First-principles data

LDA predicts that a Hf dopant on a K site in KNbO3 (Pm, #6) (1 out of 6) (remark: doubtful) has a total spin magnetic moment of the cell of 0.223 Bohr magnetons and a maximum local spin moment of 0.038 Bohr magnetons.
r2SCAN predicts that a N dopant on an O site in Cs2RbOCl (Cmcm, #63) (1 out of 6) has a total spin magnetic moment of the cell of 1 Bohr magnetons.
N12 predicts that a neutral O monovacancy (site 1 of 3) in beta-Ni2P2O7 (33-atom supercell) (remark: not the ground state) has a total spin magnetic moment of the cell of 12 Bohr magnetons and a maximum local spin moment of 1.584 Bohr magnetons.
DD-RSH-CAM gives Ge substituting for As (site 1 of 2) in Ga5As3Se3 (Pmm2) (1 in 12) (remark: doubtful) a total spin magnetic moment of the cell of 0.000 Bohr magnetons and a maximum local spin moment of 0.000 Bohr magnetons.
r2SCAN+rVV10 gives a neutral Ca monovacancy in CaI2 (R-3m, #166) (36-atom supercell) a total spin magnetic moment of the cell of 1.999 Bohr magnetons and a maximum local spin moment of 0.257 Bohr magnetons.
PBEsol gives a neutral Al vacancy (site 2 of 3) in InGaAl3N5 (Cm) (30-atom cell) a total spin magnetic moment of the cell of 3 Bohr magnetons and a maximum local spin moment of 0.502 Bohr magnetons.
rSCAN gives an As dopant on a Se site in a sheet of Sn3S4Se2 (25% As substitution) (remark: doubtful) a total spin magnetic moment of the cell of 0.333 Bohr magnetons and a maximum local spin moment of 0.079 Bohr magnetons.
PBEsol gives a neutral P vacancy (site 2 of 4) in InAl4P4As (Imm2) (30-atom cell) (remark: doubtful) a total spin magnetic moment of the cell of 0.500 Bohr magnetons and a maximum local spin moment of 0.032 Bohr magnetons.
vdW-DF predicts that a neutral O vacancy (site 3 of 3) in Ba2LaRuO6 (P-1) (30-atom cell) (remark: not the ground state) has a total spin magnetic moment of the cell of 7 Bohr magnetons and a maximum local spin moment of 1.660 Bohr magnetons.
r2SCAN gives a neutral Al monovacancy (next to 1 Ag, 2 Al, 3 Cu and 6 Ti) in Ti4AgCu3Al4 (Amm2, #38) (36-atom supercell) (remark: doubtful) a total spin magnetic moment of the cell of 16.37 Bohr magnetons.
PBEsol predicts that a Rh dopant on a Cu site in 3R-CuGaO2 (14.3% Rh substitution) (remark: doubtful) has a total spin magnetic moment of the cell of 0.125 Bohr magnetons and a maximum local spin moment of 0.096 Bohr magnetons.
LDA predicts that a neutral S vacancy in KVS2O8 (R-3) (36-atom cell) has a total spin magnetic moment of the cell of 0.000 Bohr magnetons and a maximum local spin moment of 0.000 Bohr magnetons.
rVV10 predicts that a P dopant on a S site (site 2 of 3) in Ge2S3Se (Cm, #8) (16.7% P substitution) has a total spin magnetic moment of the cell of 1 Bohr magnetons and a maximum local spin moment of 0.394 Bohr magnetons.
TM gives a neutral Ca-on-In antisite defect in CaInAlS4 (Cmcm, #63) (28-atom supercell) (remark: doubtful) a total spin magnetic moment of the cell of 0.333 Bohr magnetons and a maximum local spin moment of 0.092 Bohr magnetons.
r2SCAN gives Mg substituting for Ga (3-fold site) in FeGa3 (P42/mnm) (1 in 24) (remark: doubtful) a total spin magnetic moment of the cell of 1 Bohr magnetons and a maximum local spin moment of 1.041 Bohr magnetons.
r2SCAN+D3(BJ) gives a neutral Hf-on-Ag antisite defect (site 2 of 2) in CsRbAg2HfSe4 (P2, #3) (36-atom supercell) a total spin magnetic moment of the cell of 1 Bohr magnetons and a maximum local spin moment of 0.207 Bohr magnetons.